- isolated slab with 8 metal-atom layers built from bulk P21/c Hf0.5Zr0.5O2 in the (-101) orientation, interleaved Hf and Zr planes, top and bottom surfaces each with 2 H2O adsorbed per 35 Å² cell: PBEsol on r2SCAN+rVV10 geometries (remark: the same calculation in r2SCAN+rVV10 missed its lab check) surface formation energy (mean of both faces, relative to the crystal and free H2O at 0 K) 0.1 J/m², ΔE per adsorbed H2O with respect to the clean film (negative when adsorption is favored) -1.459 eV
- T-phase (P42/nmc) HfO2 (112) film with 8 layers of metal ions and vacuum on both sides, H2O adsorbed on both surfaces at 3 per 36 Å² each, indexed to lattice parameters 3.6, 3.6 and 5.2 Å: r2SCAN+rVV10 (remark: this method missed its lab check; it may have no barrier to the lower form; only metastable) surface formation energy (mean of both faces, relative to the crystal and free H2O at 0 K) -0.1 J/m², ΔE per adsorbed H2O with respect to the clean film (negative when adsorption is favored) -1.679 eV
- isolated slab with 6 metal-atom layers built from bulk P21/c ZrO2 in the (100) orientation, under +1.5% biaxial strain, clean surfaces: LDA on r2SCAN+rVV10 geometries (remark: not checked against measurements) surface formation energy (mean of both faces, relative to the equally strained crystal) 1.8 J/m², relative energy (unstrained monoclinic P21/c bulk taken as zero) 562.2 meV per cation, energy of the equally strained parent crystal relative to the unstrained bulk monoclinic (P21/c) phase 40.0 meV per cation, abs. face-to-face vacuum-level offset 0.00 eV